{"compound": "MoO2I2 + AlCl3 → MoO2ClI + AlCl2I (gas-phase ligand exchange)", "method": "ωB97X-D3(BJ)", "length of the first reactant's molybdenum–iodine bond undergoing reaction [angstrom]": 2.57, "Mayer bond order of the first reactant's reacting molybdenum–iodine bond": 1.12, "Hirshfeld partial charge on the Mo atom of the first reactant [e]": 0.75, "length of the reacting Al–Cl bond in the second reactant [angstrom]": 2.07, "Mayer bond order of the reacting Al-Cl bond in the second reactant": 1.27, "Hirshfeld charge on Al in the second reactant [e]": 0.54}
{"compound": "an intermediate of the gas-phase abstraction MoO2I2 + SiCl3 → MoO2I + SiCl3I", "system": "doublet, with both the old and the new bonds", "method": "ωB97X-D3(BJ)", "r(Mo–I) of the scissile bond [angstrom]": 2.73, "Mayer bond order (MBO) of the Mo–I bond cleaved during the reaction": 0.59, "Si–I distance (bond formed in the reaction) [angstrom]": 2.45, "Mayer bond order of the Si–I bond formed in the reaction": 1.00}
{"compound": "MoI3···HI product complex formed by gas-phase abstraction from MoI4 by atomic hydrogen", "system": "spin multiplicity 4", "method": "ωB97X-D3(BJ)", "r(Mo–I) of the scissile bond [angstrom]": 2.80, "Mayer bond order (MBO) of the Mo–I bond cleaved during the reaction": 0.52, "H–I distance (bond formed in the reaction) [angstrom]": 1.62, "Mayer bond order of the H–I bond formed in the reaction": 0.95}
{"compound": "gaseous MoI", "system": "name: molybdenum monoiodide", "method": "ωB97X-D3(BJ)", "Mo–I interatomic distance [angstrom]": 2.604}
{"compound": "the gas-phase ligand exchange MoCl5 + SiH2I2 → MoCl4I + SiH2ClI", "method": "ωB97X-D3(BJ)", "r(Mo–I) for the bond formed in the first product [angstrom]": 2.54, "Mo-I Mayer BO (bond formed, product 1)": 1.31, "partial atomic charge (Hirshfeld) on Mo in product 1 [e]": 0.59, "distance between the newly bonded Si and Cl atoms in the second product [angstrom]": 2.04, "MBO of the newly formed Si–Cl bond in product 2": 1.18, "q(Si) (Hirshfeld, second product) [e]": 0.30}
{"compound": "gaseous MoOI3", "method": "PBE0-D3(BJ)", "r(Mo–I) between the central atom and the ligand [angstrom]": 2.593, "r(Mo–O) between the central atom and the ligand [angstrom]": 1.641, "IAO charge on the central Mo [e]": 1.03, "q(Mo) from Bader analysis, central atom [e]": 1.73}
{"compound": "MoOCl4 + SiH2I2 → MoOCl3I + SiH2ClI (gas-phase ligand exchange)", "method": "ωB97X-D3(BJ)", "r(Mo–I) for the bond formed in the first product [angstrom]": 2.63, "Mo-I Mayer BO (bond formed, product 1)": 1.18, "partial atomic charge (Hirshfeld) on Mo in product 1 [e]": 0.76, "distance between the newly bonded Si and Cl atoms in the second product [angstrom]": 2.04, "MBO of the newly formed Si–Cl bond in product 2": 1.18, "q(Si) (Hirshfeld, second product) [e]": 0.30}
{"compound": "transition state for the gas-phase abstraction reaction MoO2I2 + CH3 → MoO2I + CH3I", "system": "reaction path with 2S+1 = 2", "method": "ωB97X-D3(BJ)", "bond-breaking Mo···I distance [angstrom]": 2.55, "MBO(Mo–I) for the breaking bond": 1.11, "interatomic distance R(C-I) of the incipient bond [angstrom]": 2.70, "Mayer bond order of the forming C-I bond": 0.33}
{"compound": "the reactant complex of the gas-phase protolysis MoO2I2 + N2H4 → MoO2(NH2NH)I + HI", "system": "singlet", "method": "ωB97X-D3(BJ)", "r(Mo–I) of the scissile bond [angstrom]": 2.69, "Mayer bond order (MBO) of the Mo–I bond cleaved during the reaction": 0.98, "r(H–N) of the scissile bond [angstrom]": 1.02, "Mayer bond order (MBO) of the H–N bond cleaved during the reaction": 0.95, "Mo–N distance (bond formed in the reaction) [angstrom]": 2.28, "Mayer bond order of the Mo–N bond formed in the reaction": 0.48}
{"compound": "precursor complex in the gas-phase ligand metathesis of MoI4 with Si2H6 giving MoHI3 and SiH3SiH2I", "system": "2S+1 = 3", "method": "ωB97X-D3(BJ)", "r(Mo–I) of the scissile bond [angstrom]": 2.53, "Mayer bond order (MBO) of the Mo–I bond cleaved during the reaction": 1.25, "r(Si–H) of the scissile bond [angstrom]": 1.48, "Mayer bond order (MBO) of the Si–H bond cleaved during the reaction": 0.93, "Mo–H distance (bond formed in the reaction) [angstrom]": 3.35, "Mayer bond order of the Mo–H bond formed in the reaction": 0.02}